Computed values

acetylacetone (enol) adsorbed on Ge(111), with one H on each top Ge atom, 0.80 intact molecules per nm² by r²SCAN+rVV10 → shortest non-bonded adsorbate C to surface H distance 2.72 Å